Crystal  Symmetry  Case  Theory  Remark  Result
gaseous Sb(OMe)2  -  name: dimethoxoantimony  binary-encounter-Bethe (BEB) theory on G0W0 levels//ωB97X-D3(BJ)  not checked against measurements  electron energy at the peak of the ionisation cross section 74 eV
SiH2Cl2* ⟶ SiH2Cl* + Cl* on a 8.9 nm⁻² Cl-precovered, Si-terminated Mo3Si(110) surface  -  1.35 nm² cell  RPBE//rev-vdW-DF2  the layer rearranges into a higher form than its reference, and a lower one may exist; DFT didn't follow the whole path; it binds differently on the clean surface  transition-state energy relative to that on the clean surface, both referenced to the gas phase 4.84 eV
ordered Hf0.5Zr0.5O2  No. 7  F_O-Si_Hf pair, polar orthorhombic phase, Hf and Zr in alternate (001) planes, charge -1, at a 4-fold site of O, C1 symmetry, atom: the defect's Si, with 3 O as neighbours  r²SCAN  -  largest eigenvalue of the on-site force-constant matrix (all other atoms held fixed) 21.4 eV/Å²; on-site IFC (intermediate axis, other atoms fixed) 16.6 eV/Å²; lowest eigenvalue of the single-atom Hessian (all other atoms frozen) 13.2 eV/Å²
Bi at the Σ19 (116)[1-10] symmetric tilt grain boundary in bcc Mo  -  one solute atom per 0.61 nm²  RPBE  the same calculation in r2SCAN missed its lab check  solute segregation energy to the lowest-energy site from a substitutional site in bulk Mo (negative if bound) -2.02 eV
polar o-phase (Pca21) ZrO2 (001) film with 2 layers of metal ions and vacuum on both sides  -  polar axis c, with 2 H2O taken up on each face per 27 Å² cell  PBEsol on r2SCAN+rVV10 geometries  not checked against measurements  parent bulk phase energy with the monoclinic (P21/c) bulk set to zero 52.3 meV per cation
reaction 5 ZrCp2Cl2(g) + Si2Cl6(g) → ZrSi2(s) + 4 ZrCl4(g) + 25 C2H2(g)  -  -  optB88-vdW//rev-vdW-DF2  this method missed its lab check, putting depositions too far uphill  electronic reaction energy ΔEr 58.87 eV; reaction free energy ΔG(T = 200 °C, pi = 1 bar for each gas) 37.32 eV; reaction free energy ΔG(T = 300 °C, pi = 1 bar for each gas) 33.36 eV; reaction free energy ΔG(T = 400 °C, pi = 1 bar for each gas) 29.37 eV
the reaction MoBr4* → MoBr3* + Br* on Si-terminated tetragonal MoSi2(112) precovered with 16.9 Si per nm²  -  1.24 nm² cell  harmonic transition-state theory on RPBE//rev-vdW-DF2  the surface itself rearranges; the layer rearranges into a lower form than its reference; an adsorbed state may be short-lived; the layer has a lower arrangement that the search missed; the saddle has no imaginary mode on a rigid slab; counts from the reactant's rearranged layer; may be too fast, as any rise to the separated fragments isn't counted  log10 k_fwd (s⁻¹) at 200 °C 12.3; log10 k_fwd (s⁻¹) at 300 °C 12.4; log10 k_fwd (s⁻¹) at 400 °C 12.4
4H-carborundum  -  P dopant on a Si site paired with a vanadium dopant on a Si site, 4H polytype, charge 0, spin 1, on the quasi-cubic site of Si and the quasi-cubic site of Si, about C1 symmetry, nucleus: Si with 4 C at 1.85 to 1.90 Å, 3.09 Å from the atom with the most spin  HSE  the isotropic part lacks core polarization  smallest-magnitude principal value of the ²⁹Si hyperfine tensor -14.1 MHz; intermediate-magnitude principal value of the ²⁹Si hyperfine tensor -14.2 MHz; largest-magnitude principal value of the ²⁹Si hyperfine tensor -17.4 MHz
wurtzite aluminium nitride  No. 186  Be_Al-S_N pair, charge +1, spin 1/2, about Cs symmetry, nucleus: N with 4 Al at 1.89 Å, 2.89 Å from the atom with the most spin  r2SCAN on HSE06 geometries  in a test radical the isotropic part was over 25% off the all-electron value  ¹⁴N isotropic hyperfine coupling constant 3.54 MHz; ¹⁴N anisotropic hyperfine constant b (A∥ = a + 2b) 2.52 MHz
O-site N near the a-HfO2/a-InGaZn4O7 interface  -  2.8 Å into the amorphous HfO2 from interface 2, at a site bonded to 3 Hf + 1 Zn  HSE  one site in one model; includes a wider rearrangement of the stack; not converged with the cell's size; this method missed its lab check  Hubbard U of the defect level, U_eff, with q = +4 as the middle charge state 0.26 eV; Hubbard U of the defect level, U_eff, with q = +3 as the middle charge state -0.63 eV; Hubbard U of the defect level, U_eff, with q = +2 as the middle charge state 0.42 eV; Hubbard U of the defect level, U_eff, with q = +1 as the middle charge state 0.53 eV; Hubbard U of the defect level, U_eff, with q = 0 as the middle charge state -0.72 eV
reaction N2* → 2 N* on Si-terminated NbSi2(10-12) precovered with 5.9 N per nm²  -  1.53 nm² cell  harmonic transition-state theory on optB88-vdW//rev-vdW-DF2  the same calculation in rev-vdW-DF2 missed its lab check on clean surfaces' barriers; the surface itself rearranges; the layer rearranges into a lower form than its reference; counts from the reactant's rearranged layer  log10 k_fwd (s⁻¹) at 200 °C 5.8; log10 k_fwd (s⁻¹) at 300 °C 7.1; log10 k_fwd (s⁻¹) at 400 °C 8.0; log10 of the backward rate constant in site⁻¹ s⁻¹ at 300 °C and unit coverages -4.2
initially clean rutile GeO2(110) with 5.6 O atoms per nm² each replaced by 2 F atoms  -  reaction O(surface) + 2 HF(g) → 2 F(surface) + H2O(g), 1.07 nm² cell  r2SCAN+rVV10  not checked against measurements; sensitive to the slab's thickness  average ΔE of reaction over the coverage range from zero to the present coverage -1.29 eV; ΔEr averaged over the coverage interval starting at 3.7 nm⁻² and ending at this coverage -0.94 eV
a-Al3O3N  -  reaction Al-O + H2 → Al-H + H-O of one molecule with one Al-O bond, at one 1.78 Å bond picked for a low product, with the attacked Al bonded to 4 O and 1 N, and the leaving O to 3 Al at angles of 131° and 134° to the bond, before the molecule comes  r2SCAN+rVV10  a learned potential made the glass  q_Bader(attacked Al) 2.49 e; Bader charge of the leaving oxygen -1.66 e
MgZnO2:Ce (Pmc2₁, No. 26) with Ce substituting for 3.12% of the Zn (6.6×10²⁰ cm⁻³)  -  ordered alloy, periodic array of neutral dopants, at the undoped r2SCAN lattice, no spin-orbit coupling  LAK on r2SCAN geometries  not checked against measurements  magnetic moment per dopant atom 1.01 μ_B; site-projected magnetic moment of Ce 0.99 μ_B; magnetic moment on the nearest neighbors of Ce -0.04 μ_B
α-Al2O3  R-3c  Rh on Al's site, charge -3, spin 1/2, about C1 symmetry, nucleus: O with 3 Al at 1.77 to 1.87 Å and 1 Rh at 2.06 Å, 2.06 Å from the atom with the most spin  r2SCAN on HSE06 geometries  this charge is never the stable one  ¹⁷O NQCC -1.68 MHz; Voronoi atomic spin population ρ 0.027 electrons
wurtzite GaN with Be on 12.5% of the cation sites and Si on 12.5% of the cation sites  -  stress-free, one quasi-random Ga36Be6Si6N48 cell, lowest unconstrained path found for polarization reversal in 48 formula units  LDA  not checked against measurements  polarization reversal barrier 100.2 meV per formula unit
polar orthorhombic (Pca21) Hf0.5Zr0.5O2 with Ti on 12.5% of the cation sites  -  (111) film at 0% biaxial strain, one quasi-random Hf14Zr14Ti4O64 cell, uniform polarization reversal through the tetragonal structure  LDA  the same calculation in r2SCAN+rVV10 missed its lab check; the tetragonal structure is distorted; real films switch at far lower fields  ideal coercive field from the steepest point of the switching energy profile, forward 10.3 MV/cm; homogeneous-switching coercive field from the path's steepest slope, backward 14.8 MV/cm
low-cristobalite SiO2(101) carrying 4.9 single silanol (≡Si–OH) sites per nm²  -  etch step (*NH)Si(CH3)3 + HF(g) → *NH2 + SiF(CH3)3(g) (HF breaking the last Si-N back bond), 1.63 nm² cell  rev-vdW-DF2//r2SCAN+rVV10  not checked against measurements; a proton is already shared or passed in the adsorbed state  pre-reaction adsorption energy (negative = favorable) -0.83 eV
protonolysis reaction WOCl2I2(g) + HI(g) → WOClI3(g) + HCl(g)  -  -  transition-state theory with Eckart tunneling on CCSD(T)//ωB97X-D3(BJ)  the same calculation in ωB97M-V missed its lab check on rates; its basis overbinds saddles with such heavy atoms, so the barrier is probably too low  log10 of the bimolecular rate constant in cm³/(molecule·s) at 100 °C (high-pressure limit) -19.2; log10 of the bimolecular rate constant in cm³/(molecule·s) at 200 °C (high-pressure limit) -18.0; log10 of the bimolecular rate constant in cm³/(molecule·s) at 300 °C (high-pressure limit) -17.2; log10 of the bimolecular rate constant in cm³/(molecule·s) at 400 °C (high-pressure limit) -16.6
amorphous InGaZnO_x (In/Ga/Zn molar ratio 1/1/2)  -  36 Zn atoms, defect-free, quenched sample 8  r²SCAN  not checked against measurements; a learned potential made the glass  mean Zn 1s core-level binding-energy shift in the initial-state approximation for the 29 sites bonded to 4 O, with respect to the mean of all Zn sites 0.01 eV; mean Zn 1s core-level binding-energy shift in the initial-state approximation for the 7 sites bonded to 5 O, with respect to the mean of all Zn sites -0.04 eV
Ta4N5  No. 87  K_Ta defect, rich limits set by the pure elements or spontaneous vacancies, ignoring other compounds  r²SCAN  not checked against measurements  K impurity formation energy in the Ta-rich limit, referenced to bulk K 5.11 eV; K impurity formation energy in the N-rich limit, referenced to bulk K 3.15 eV
iridium monosilicide (IrSi)  No. 62  Ga solute, rich limits set by the pure elements or spontaneous vacancies, ignoring other compounds  PBEsol on r2SCAN geometries  the same calculation in r2SCAN missed its lab check  Ir-rich equilibrium activation enthalpy of diffusion via V_Si, with its most stable site as the zero of energy 3.23 eV; Si-rich equilibrium activation enthalpy of diffusion via V_Si, with its most stable site as the zero of energy 5.79 eV
the aqueous cleavage of the Nb-O bond of NbO(OH)2-ONbO(OH)2 (a cluster model of Nb2O5) by water  -  3 further explicit waters, in pure water, hydrolysis  LC-ωPBE-D3(BJ)/SMD//B3LYP-D4  this method missed its lab check; the metal has fewer neighbors than in many solids, so may react far more easily than its film; the metal may hold too few waters; ωB97M-V's barriers on metals are below measured ones; forms with a further bridge, which can be much lower, were left out  largest free energy barrier at 25 °C measured from the reactants or any preceding minimum 39.3 kJ/mol; log10 of the pseudo-first-order Eyring rate constant per bond in s⁻¹ at 25 °C in pure water 5.9
zinc-blende indium monophosphide  -  Se_P-Va_P pair, charge +1, spin 1/2, about C1 symmetry, nucleus: P with 4 In at 2.55 to 2.56 Å, 2.56 Å from the atom with the most spin  DD-PBE0 on HSE06 geometries  this charge is never the stable one; the isotropic part lacks core polarization  ³¹P Fermi contact hyperfine constant 103 MHz; b(³¹P) (A∥ = a + 2b) 15.8 MHz